* tetragonal MnPdCuGe₂ (I4̄m2): LAK magnetic moment 0.8 μB/atom